Calculated properties

amorphous 1:4:1 indium-gallium-zinc oxide, Zn atom (with a share of the trapped electrons; neighbours O at 1.94, 1.97 and 2.19 Å; nearest metal Ga at 2.37 Å; 2.88 Å from the defect) at interstitial H (charge -1; as a hydroxyl; nearest metals Ga at 2.4 Å, Ga at 2.4 Å, Ga at 2.4 Å, Ga at 2.5 Å and Ga at 2.8 Å) | r2SCAN ΔSCF (remark: not checked against measurements; a learned potential made the glass; it may ionize in a larger cell; metals trap two of the electrons, and in HSE06 such forms are almost never as stable as charge +1; without the cell's charged background, about 0.2 eV higher per unit of positive charge) | ΔEB(Zn 2p) with respect to the pristine-film Zn average: -0.46 eV
C11b MoSi2(110) / 4 atomic planes of rock-salt TiN(001) / C11b MoSi2(110) junction, listed from the bottom up, matched at 6:12:6 surface cells, strained by up to 2.5%, each crystal's close-packed rows turned from the last one's by 3° then 3° | PBEsol + Landauer transport (remark: the same calculation in r2SCAN missed its lab check on sharp joins of pure metals; an idealized interface; sensitive to the cell, as the crystal has few channels) | ASR (area-specific resistance): 11.6 fΩ m² | mean reflection coefficient for electrons: 57.9 % | Landauer–Büttiker conductance per unit area: 0.04973 ×10¹⁵ S/m²
β-brass (CuZn) (Pm-3m) | RPBE (remark: not checked against measurements) | square of the Drude plasma energy, (ħω_p)²: 89.3 eV²
reaction 2 MoOCl4(g) + 14/3 SiH3Cl(g) → MoSi2(s) + MoO2Cl2(g) + 8/3 SiCl4(g) + 7 H2(g) | r2SCAN+rVV10//rev-vdW-DF2 (remark: this method missed its lab check, putting depositions too far uphill) | ZPE-uncorrected reaction energy (electronic energies only): -5.96 eV | reaction Gibbs energy at 200 °C with all gaseous species at partial pressures of 1 bar: -7.78 eV | reaction Gibbs energy at 300 °C with all gaseous species at partial pressures of 1 bar: -8.11 eV | reaction Gibbs energy at 400 °C with all gaseous species at partial pressures of 1 bar: -8.45 eV
Ti–Ti pair (neutral atoms, isolated), lowest electronic state found | scalar-relativistic r2SCAN | ε_HOMO(R = 1.1 Å): -3.95 eV | ε_HOMO(R = 1.2 Å): -3.19 eV | ε_HOMO(R = 1.3 Å): -2.68 eV | ε_HOMO(R = 1.4 Å): -2.38 eV | ε_HOMO(R = 1.5 Å): -2.28 eV | ε_HOMO(R = 1.6 Å): -3.16 eV
Pca2_1 HfO2 (100) slab in vacuum (6 cation layers), polar axis c, with 2 × (O added as a peroxide) on each face per 25 Å² cell | r2SCAN+rVV10 (remark: not checked against measurements) | percentage change from bulk in the separation of cation layers 1 and 2 (labelled from the surface inwards, mean of upper and lower faces): 0.4 % | percentage change from bulk in the separation of cation layers 2 and 3 (labelled from the surface inwards, mean of upper and lower faces): 0.5 % | percentage change from bulk in the separation of cation layers 3 and 4 (labelled from the surface inwards, mean of upper and lower faces): 0.3 %
the reaction Co(CH3CH(CH2)CH3)Cl* + H* → CoCl* + CH3CH(CH3)CH3* on Al/Co-terminated CoAl(110) | harmonic transition-state theory on rev-vdW-DF2 (remark: this method missed its lab check on barriers; the program warned about an electronic state) | log10 of the forward reaction rate per site in s⁻¹ at unit coverages and 200 °C: 3.5 | log10 of the forward reaction rate per site in s⁻¹ at unit coverages and 300 °C: 5.4 | log10 of the forward reaction rate per site in s⁻¹ at unit coverages and 400 °C: 6.7 | log10 of the reverse rate coefficient in s⁻¹ per surface site at 300 °C, for unit coverages of the reacting species: 3.1
hexagonal Nb5N6 (P6_3/mcm), r2SCAN structure | HSE | average carrier speed at the Fermi level: 3.44 ×10⁵ m/s
elemental silicon-I, F_i–Pt_Si pair, charge -1, C1 but nearly Cs symmetry | r²SCAN (remark: further local modes may be missing) | bond length r(F–Si) at the defect centre (64-site cell, one-point Brillouin-zone sampling): 1.639 Å | net spin magnetic moment: 0 Bohr magnetons
(0001) surface of β-Si3N4 bearing 6.0 NH2 and 6.0 NH per nm², after 4.0 NH2 per nm² were replaced by Br, 1.50 nm² cell | r2SCAN+rVV10 | Q_Bader (mean, before modification) of surface Si that ends up bonded to 1 added Br: 3.22 e | mean QTAIM (Bader) atomic charge of surface Si in the modified surface, 1 added Br attached: 3.13 e | dbb(Si–N), mean over intact back bonds, before modification, surface Si bonded to 1 added Br: 1.723 Å | average backbond length to N after the modification for surface Si bound to 1 of the added Br (intact backbonds only): 1.709 Å
δ-ZnCl2(100), reaction Zn* + Cl* + Hacac(g) → Zn(acac)* + HCl(g) at a top Zn atom (originally bonded to 4 Cl), 1.82 nm² cell | RPBE//r2SCAN+rVV10 (remark: not checked against measurements) | energy of reaction for ligand uptake: 1.03 eV
bare α-quartz SiO2(0001), closed by siloxane bridges, band of the antisymmetric Si-N stretch of N bonded to two C and two Si (mixed with the skeletal bend at Si bonded to N and three O; motion of the slab's own bonds; one mode per cell) at the reacting site after the step Hf(NEtMe)4 → Hf(NEtMe)3* + NEtMe*, 1.4 nm² cell | r2SCAN+rVV10 (remark: the product may have lower forms) | mean bond distance of the stretching bonds: 1.869 Å | Cartesian IFC between the bonded atoms in the bond direction: 8.0 eV/Å²
proton bound to O at the head-to-tail 90° domain wall on (101) in tetragonal PbTiO3, charge +1, defect at (0.5, 0, 0.5) of the non-polar parent's cell, one defect per 89 Å² of wall | r2SCAN on r2SCAN+rVV10 geometries (remark: not checked against measurements; a lower bound) | activation energy for motion of an equal area of pristine domain wall: 0.047 eV
PbBr⁺ → Br⁺ + Pb (gas phase) | ωB97M-V//ωB97X-D3(BJ) (remark: not checked against measurements; an atom's spin-orbit lowering may be too small) | E_diss at 0 K: 7.13 eV
Mo-doped Ir(111) (one substitutional Mo in the topmost layer) | RPBE on rescaled rev-vdW-DF2 geometries (remark: the same calculation in rev-vdW-DF2 missed its lab check on pure metals) | formation energy of substitutional Mo on the Ir site (referenced to the elemental solids): -0.77 eV | ΔE_seg (this site minus the equivalent site at 4.4 Å depth): 0.46 eV
gas-phase dissociative ionization e⁻ + CoCp(CO)(N2) → Co(CO)(N2) + Cp⁺ + 2 e⁻ | ωB97M-V//ωB97X-D3(BJ) (remark: not checked against measurements; a ground state's spin is unsure) | thermochemical onset at 0 K: 11.26 eV
substitutional hydrogen on an oxygen site, H_O, in amorphous indium gallium zinc oxide (In:Ga:Zn = 1:1:4), charge -1, with H bonded to Zn at 1.58 Å, Zn at 1.70 Å, and 2.24 Å from the nearest O | r²SCAN (remark: a learned potential made the glass; this method's wavenumbers just missed their lab check) | highest harmonic vibrational frequency of H: 1796 cm⁻¹ | QTAIM charge of H: -0.41 e
Sr-doped tetragonal (P42/nmc) ZrO2 with Sr on 9.38% of cation sites and compensating vacancies on 4.69% of O sites, stress-free, one quasi-random Zr29Sr3O61 cell | HSE (remark: not checked against measurements; the tetragonal cell is distorted, and is tetragonal only on average; nearer to cubic than to tetragonal) | short lattice constant of the pseudocubic cell: 5.135 Å | intermediate pseudocubic lattice parameter: 5.152 Å | long-axis lattice parameter of the pseudocubic cell: 5.164 Å
diamond-cubic germanium (Fd-3m), Si_Ge defect, neutral, 1e20 defects/cm³ | PBEsol (partly with r2SCAN force constants) + T-matrix and Boltzmann transport (remark: the same calculation in r2SCAN missed its lab check; the host's gap nearly or wholly closes in this functional) | average defect scattering rate of 0.5 THz phonons from the force-constant difference alone: 0.00030 ns⁻¹ | average defect scattering rate of 1 THz phonons from the force-constant difference alone: 0.0062 ns⁻¹ | average defect scattering rate of 1.5 THz phonons from the force-constant difference alone: 0.077 ns⁻¹ | average defect scattering rate of 2 THz phonons from the force-constant difference alone: 1.4 ns⁻¹ | average defect scattering rate of 3 THz phonons from the force-constant difference alone: 4.5 ns⁻¹ | average defect scattering rate of 4 THz phonons from the force-constant difference alone: 0.029 ns⁻¹
clean Si0.75Ge0.25(001)-2×1, band of the Si-H stretch of SiH3 bonded to Si (one mode per cell) at the reacting site after the step SiH4(g) → SiH3* + H* (at the two atoms of one dimer (bare Si and bare Si)), 2.4 nm² cell | rev-vdW-DF2 (remark: the product may have lower forms) | harmonic frequency: 2136 cm⁻¹
glassy InGaZnO4, In atom (neighbours O at 2.02, 2.08, 2.13, 2.25 and 2.30 Å; nearest metal Zn at 2.98 Å; 5.04 Å from the defect) at an O vacancy (charge +1; the missing O was bonded to 1 In, 1 Ga and 1 Zn; nearest metals Ga at 1.9 Å, Zn at 2.3 Å, In at 2.5 Å, Zn at 3.2 Å and In at 3.4 Å) | r²SCAN (remark: a learned potential made the glass; it may ionize in a larger cell; this form is never the stable one in HSE06) | spin-up minus spin-down s-electron count in the atomic PAW sphere: 0.009 electrons | spin-up minus spin-down p occupancy of the atom's PAW sphere: 0.004 electrons | d component of the site-projected spin magnetisation (PAW sphere): 0.001 electrons
Ru (0001), bare, reaction Ru(EtCp)(NC4H4) → Ru(EtCp)* + NC4H4* (Ru(EtCp)(NC4H4) = (ethylcyclopentadienyl)(pyrrolyl)ruthenium) at a full inhibitor layer of butanethiol (bound by BuSH → C4H9S* + ½ H2; 5.7 per nm²), less one molecule per cell,, 1.57 nm² cell, gas at 10 Pa | transition-state theory on r2SCAN+rVV10 (remark: not checked against measurements; an unconfirmed saddle; the inhibitors move aside, over an unknown barrier; the top may be a constrained point on the way into the layer; with estimated vibrations) | base-10 logarithm of the Arrhenius A factor for reaction from the adsorbed precursor state in s⁻¹ at 250 °C: 12.9 | log10 of the first-order rate constant for reaction of the adsorbed species, in s⁻¹, at 250 °C: -12.3
one In atom on free-standing monolayer 1T-PtS2 with one S vacancy in the upper face, where it lands from above, in a periodic sheet of 47 atoms | r2SCAN+rVV10 | E_HOMO vs. vacuum level on the side with the atom: -5.49 eV | E_LUMO vs. vacuum level on the side with the atom: -4.93 eV
the reaction CH3NHCH2C* → CH3NHCHC* + H* on Ni(111) | harmonic transition-state theory on r2SCAN+rVV10//rev-vdW-DF2 (remark: the same calculation in rev-vdW-DF2 missed its lab check on barriers) | log10 of the forward rate coefficient in s⁻¹ at 200 °C: 8.7 | log10 of the forward rate coefficient in s⁻¹ at 300 °C: 9.5 | log10 of the forward rate coefficient in s⁻¹ at 400 °C: 10.0 | log10 of the reverse rate coefficient in s⁻¹ per surface site at 300 °C, for unit coverages of the reacting species: 5.9